DFT results

| Compound | Space group | Case | Method | Remark | Result | measured |
|---|---|---|---|---|---|---|
| MnVP | #129 | - | GGA-PBEsol | - | near-Fermi-level density of states (DOS, window half-width ≈ 0.2 eV) 0.792 states/eV per atom; near-EF spin polarization -27.35 %; highest spin magnetic moment among all atomic sites 1.412 μB | - |
| Au5Ag | C2/m | (110) surface, 8.2 Å film | GGA-PBE | - | near-Fermi-level density of states (DOS, window half-width ≈ 0.2 eV) 0.306 states/eV per atom | - |
| zinc-blende GaBi | F-43m | (110) surface, 6.7 Å film | LDA | - | near-Fermi-level density of states (DOS, window half-width ≈ 0.2 eV) 0.165 states/eV per atom | - |
| TiGeSi (010) | #44 | 8.7 Å film | r²SCAN | - | near-Fermi-level density of states (DOS, window half-width ≈ 0.2 eV) 0.391 states/eV per atom | - |
| CoPt2Ni | Pmmm | (110) surface, 6.4 Å film | GGA-PBEsol | - | near-Fermi-level density of states (DOS, window half-width ≈ 0.2 eV) 1.279 states/eV per atom; near-EF spin polarization -67.90 %; highest spin magnetic moment among all atomic sites 2.094 μB | - |
| WTa | - | (100) film, about 10 Å thick, with Ti for the outermost Ta | RPBE | - | near-Fermi-level density of states (DOS, window half-width ≈ 0.2 eV) 1.218 states/eV per atom | - |
| HfNi2Si2 | I4/mmm | (100) surface, 5.6 Å film | GGA-PBE | - | near-Fermi-level density of states (DOS, window half-width ≈ 0.2 eV) 0.748 states/eV per atom | - |
| AgAl3 | C2/m | - | PBE+D3(BJ) | - | near-Fermi-level density of states (DOS, window half-width ≈ 0.2 eV) 0.335 states/eV per atom | - |
| Nb₂Ti₃N₅ (001) | #71 | 7.6 Å film | GGA-PBE | - | near-Fermi-level density of states (DOS, window half-width ≈ 0.2 eV) 0.486 states/eV per atom | - |
| bcc iron | #229 | - | GGA-PBE | - | near-Fermi-level density of states (DOS, window half-width ≈ 0.2 eV) 0.928 states/eV per atom; average Fermi velocity 4.182 10⁵ m/s; near-EF spin polarization 46.35 %; highest spin magnetic moment among all atomic sites 2.140 μB | ordered moment 2.2 μB (for Fe, polarized neutron diffraction) |
| Ta₂AsP (010) | #44 | 6.8 Å film | GGA-PBEsol | doubtful | near-Fermi-level density of states (DOS, window half-width ≈ 0.2 eV) 0.480 states/eV per atom | - |
| PdCo | #166 | - | WC | - | near-Fermi-level density of states (DOS, window half-width ≈ 0.2 eV) 1.171 states/eV per atom; average Fermi velocity 3.356 10⁵ m/s; near-EF spin polarization -75.42 %; highest spin magnetic moment among all atomic sites 1.962 μB | PdCo (phase not stated): ordered moment 1.97 μB (for Co, neutron diffraction) |